Simulation summary

solid C8H22Cl2Ge3N2 (SMILES [CH3][Ge]([CH3])([CH3])[N]1CC[N]([Ge]([CH3])([CH3])[CH3])[Ge]1([Cl])[Cl]) (molecular crystal, space group Pbcn, 4 formula units per primitive cell, hypothetical packing copied from the Si analogue) was studied in PBE0-D4//rev-vdW-DF2 (remark: the same calculation in rev-vdW-DF2 missed its lab check on differences between like compounds), where its electronic sublimation energy (no vibrational corrections) equals 101.6 kJ mol⁻¹, its molar enthalpy of sublimation at T = 298 K, taken as the electronic sublimation energy minus 2RT equals 96.6 kJ mol⁻¹ and its D4 dispersion contribution to the static sublimation energy equals 109.4 kJ mol⁻¹.
solid Co(C8H7F3NO2)2 (C8H7F3NO2 has SMILES Cc1nc(C=C([O-])C(F)(F)F)oc1C) (molecular crystal, space group P21/c, 4 formula units per primitive cell) was studied in r2SCAN-D4//rev-vdW-DF2 (remark: the same calculation in rev-vdW-DF2 missed its lab check on differences between like compounds), where its electronic sublimation energy (no vibrational corrections) equals 134.8 kJ mol⁻¹, its molar enthalpy of sublimation at T = 298 K, taken as the electronic sublimation energy minus 2RT equals 129.9 kJ mol⁻¹ and its D4 dispersion contribution to the static sublimation energy equals 80.2 kJ mol⁻¹.
Within rev-vdW-DF2, crystalline Ga(NH$_{3}$)Cl$_{3}$ (molecular crystal, space group Pbca, 8 formula units per primitive cell, hypothetical packing copied from the Al analogue) (remark: this method missed its lab check on differences between like compounds; a free molecule has an imaginary mode; this functional's sublimation energies depend on the pseudopotentials) is found to have an electronic sublimation energy (no vibrational corrections) of 110.5 kJ mol⁻¹, a ΔH$_{sub}$(298 K) of 105.5 kJ mol⁻¹, a cohesive energy of the crystal relative to unrelaxed molecules of 123.5 kJ mol⁻¹ and a monomer relaxation energy E(optimized) − E(crystal geometry) of -12.9 kJ mol⁻¹.
Within PBE0-D4//rev-vdW-DF2, solid Mn(C5H5)(CO)3 (molecular crystal, space group P21/c, 4 formula units per primitive cell) (remark: the same calculation in rev-vdW-DF2 missed its lab check on differences between like compounds) is found to have an electronic sublimation energy (no vibrational corrections) of 75.4 kJ mol⁻¹, a ΔH$_{sub}$(298 K) of 68.9 kJ mol⁻¹ and a D4 dispersion contribution to the static sublimation energy of 73.1 kJ mol⁻¹.
solid Sc(C7H9O2)3 (C7H9O2 has SMILES CC(=O)C1=C([O-])CCC1) (molecular crystal, space group P21/c, Z = 4 in the primitive cell, hypothetical structure based on the Al analogue) was studied in rev-vdW-DF2 (remark: this method missed its lab check on differences between like compounds; this functional's sublimation energies depend on the pseudopotentials), where its electronic sublimation energy (no vibrational corrections) equals 188.9 kJ mol⁻¹, its molar enthalpy of sublimation at T = 298 K, taken as the electronic sublimation energy minus 2RT equals 183.9 kJ mol⁻¹, its cohesive energy of the crystal relative to unrelaxed molecules equals 193.5 kJ mol⁻¹ and its monomer relaxation energy E(optimized) − E(crystal geometry) equals -4.6 kJ mol⁻¹.
Within rev-vdW-DF2, the sublimation Al2(OSiMe3)2H4(s) → Al2(OSiMe3)2H4(g) (2 formula units per primitive cell of the C2/c molecular crystal) (remark: this method missed its lab check on differences between like compounds; this functional's sublimation energies depend on the pseudopotentials) is found to have an electronic sublimation energy (no vibrational corrections) of 118.3 kJ mol⁻¹, a molar enthalpy of sublimation at T = 298 K, taken as the electronic sublimation energy minus 2RT of 113.3 kJ mol⁻¹, a cohesive energy of the crystal relative to unrelaxed molecules of 173.8 kJ mol⁻¹ and a monomer relaxation energy E(optimized) − E(crystal geometry) of -55.5 kJ mol⁻¹.
solid Zr(C12H20N)(C7H7) (C12H20N has SMILES CC(C)(C)c1ccc(C(C)(C)C)[n-]1, C7H7 has SMILES C1=CC=C[CH-]C=C1) (molecular crystal, space group P21/c, 4 formula units per primitive cell) was studied in r2SCAN-D4//rev-vdW-DF2 (remark: the same calculation in rev-vdW-DF2 missed its lab check on differences between like compounds), where its electronic sublimation energy (no vibrational corrections) equals 105.5 kJ mol⁻¹, its molar enthalpy of sublimation at T = 298 K, taken as the electronic sublimation energy minus 2RT equals 100.5 kJ mol⁻¹ and its D4 dispersion contribution to the static sublimation energy equals 70.8 kJ mol⁻¹.
Within r2SCAN+rVV10//rev-vdW-DF2, the sublimation 1/2 Ga2(C6H14N3)2(Et)4(s) → GaC10H24N3(g) (1 formula unit per primitive cell of the P-1 molecular crystal) (remark: the same calculation in rev-vdW-DF2 missed its lab check on differences between like compounds) is found to have an electronic sublimation energy (no vibrational corrections) of 197.6 kJ mol⁻¹ and a molar enthalpy of sublimation at T = 298 K, taken as the electronic sublimation energy minus 2RT of 192.6 kJ mol⁻¹.
the sublimation Ti2(C10H15N)2(NMe2)4(s) → Ti2(C10H15N)2(NMe2)4(g) (C10H15N has SMILES [N-2]C12CC3CC(CC(C3)C1)C2) (2 formula units per primitive cell of the P21/c molecular crystal) was studied in r2SCAN-D4//rev-vdW-DF2 (remark: the same calculation in rev-vdW-DF2 missed its lab check on differences between like compounds), where its electronic sublimation energy (no vibrational corrections) equals 153.5 kJ mol⁻¹, its molar enthalpy of sublimation at T = 298 K, taken as the electronic sublimation energy minus 2RT equals 148.5 kJ mol⁻¹ and its D4 dispersion contribution to the static sublimation energy equals 110.4 kJ mol⁻¹.
solid Hf(C7H7)(C5H4Me) (C7H7 has SMILES C1=CC=C[CH-]C=C1) (molecular crystal, space group P21/c, Z = 4 in the primitive cell, hypothetical structure based on the Zr analogue) was studied in PBE0-D4//rev-vdW-DF2 (remark: the same calculation in rev-vdW-DF2 missed its lab check on differences between like compounds), where its electronic sublimation energy (no vibrational corrections) equals 92.5 kJ mol⁻¹, its molar enthalpy of sublimation at T = 298 K, taken as the electronic sublimation energy minus 2RT equals 87.5 kJ mol⁻¹ and its D4 dispersion contribution to the static sublimation energy equals 91.9 kJ mol⁻¹.
Within r2SCAN+rVV10//rev-vdW-DF2, the sublimation 1/2 Al2(C4H7O2)2(Et)4(s) → AlC8H17O2(g) (C4H7O2 has SMILES CC(=O)C(C)[O-]) (crystalline molecular solid, P-1, 2 formula units per primitive unit cell, crystallographic disorder removed in the model) (remark: the same calculation in rev-vdW-DF2 missed its lab check on differences between like compounds) is found to have an electronic sublimation energy (no vibrational corrections) of 152.0 kJ mol⁻¹ and a molar enthalpy of sublimation at T = 298 K, taken as the electronic sublimation energy minus 2RT of 147.0 kJ mol⁻¹.
Within PBE0-D4//rev-vdW-DF2, the reaction Ir$_{4}$F$_{20}$(cr) = Ir$_{4}$F$_{20}$(g) (molecular crystal, space group P21/c, Z = 2 in the primitive cell, hypothetical structure based on the Rh analogue) (remark: the same calculation in rev-vdW-DF2 missed its lab check on differences between like compounds) is found to have an electronic sublimation energy (no vibrational corrections) of 108.6 kJ mol⁻¹, a ΔH$_{sub}$(298 K) of 103.7 kJ mol⁻¹ and a D4 dispersion contribution to the static sublimation energy of 130.3 kJ mol⁻¹.